{"formula": "face-centered cubic actinium", "xc": "WC", "N(E) within ~0.2 eV of EF [states/eV per atom]": 1.975}